TASK gives a three-N-backbonded Si dangling bond plus SH near the interface between Si<sub>3</sub>N<sub>4</sub> and the polar faces of GaN (GaN(000-1)/a-Si<sub>3</sub>N<sub>4</sub>, N face, interface 2, distance 5.1 Å into a-Si<sub>3</sub>N<sub>4</sub>) (remark: one site in one model; a lower structure may be missing; the passivant also bonds to other atoms; its rebonding leaves an atom further out short of a bond; its depth differs with its charge; the same calculation in HSE06 missed its lab check) a Fermi level position above the GaN VBM where the stable charge state changes between +2 and 0 of 1.19 eV.
HISS gives an O vacancy with added H and F near the interface of Al2O3 on GaN(0001) (GaN(0001)/a-Al<sub>2</sub>O<sub>3</sub>, Ga face, interface 1, distance 0.8 Å into a-Al<sub>2</sub>O<sub>3</sub>) (remark: one site in one model; a metastable level in HSE06; the same calculation in HSE06 missed its lab check) a Fermi level position above the GaN VBM where the stable charge state changes between +2 and +1 of 3.78 eV and a Fermi level position above the GaN VBM where the stable charge state changes between +1 and 0 of 1.87 eV.
HSE06 predicts that a •N≡Ga3 dangling bond with an added F, near the interface of HfO<sub>2</sub> on GaN(0001) (depth 1.2 Å in the GaN, N-polar (000-1) face against HfO<sub>2</sub>, interface 2) (remark: one site in one model; a lower structure may be missing; the passivant also bonds to other atoms; the passivant doesn't stay bonded at the defect; the defect moves or rebonds away from this site; this method missed its lab check) has a Fermi level position above the GaN VBM where the stable charge state changes between 0 and -1 of 0.35 eV.
TASK predicts that a Ga vacancy near the interface of Al2SiO5 on GaN(0001) (3.5 Å into the GaN from interface 1, the Ga face, (0001), of GaN against Al2SiO5, at a site bonded to 4 N) (remark: one site in one model; the same calculation in HSE06 missed its lab check) has a Fermi level position above the GaN VBM where the stable charge state changes between -2 and -3 of 1.92 eV.
r2SCAN predicts that an O vacancy with 2 N in place of 2 O beside it near the interface of SiO2 on the polar faces of GaN (GaN(0001)/a-SiO<sub>2</sub>, Ga face, interface 1, distance 0.7 Å into a-SiO<sub>2</sub>) (remark: one site in one model; involves a charge at which two N have bonded as N2 or its anion; the defect moves or rebonds away from this site; includes a wider rearrangement of the stack; its depth differs with its charge; the same calculation in HSE06 missed its lab check) has a Fermi level position above the GaN VBM where the stable charge state changes between +3 and +1 of 0.29 eV.